First-principles data

crystal; system; method; remark; result
4-layer stack of H-MoTe2 in AbA CaC AcA CbC stacking; site letters run upward through the stack, cations lowercase and anions uppercase; optB86b-vdW; not checked against measurements; "in-plane lattice constant held at the single-layer value 3.518 Å; Eb per interface 25.29 meV Å⁻²; potential step (top vacuum minus bottom vacuum) 0.0 mV; out-of-plane polarization P_2D (positive upward) 0.000 pC/m"
AbA BcB AbA BcB AbA polytype of 5-layer MoSe2; site letters run upward through the stack, cations lowercase and anions uppercase; rev-vdW-DF2; not checked against measurements; "in-plane lattice constant held at the single-layer value 3.294 Å; Eb per interface 22.60 meV Å⁻²; potential step (top vacuum minus bottom vacuum) 0.0 mV; out-of-plane polarization P_2D (positive upward) 0.000 pC/m"
α-In2Se3 bilayer with outward-facing fourfold-coordinated sides along the AbBcA BaCcB → AbBcA CbAaC sliding path; site letters run upward through the stack, cations lowercase and anions uppercase; optB86b-vdW; "not checked against measurements; a layer's own planes slip at some shifts, so it may keep its form only by symmetry"; "in-plane lattice constant held at the single-layer value 4.047 Å; change in the potential step ΔV = V(vacuum above) − V(vacuum below) -61.1 mV; half the magnitude of the change in 2D out-of-plane polarization on switching 0.270 pC/m"
4-layer stack of BN in Ab Ba Ac Ca stacking; site letters run upward through the stack, cations lowercase and anions uppercase; r2SCAN+rVV10; -; in-plane lattice constant held at the single-layer value 2.498 Å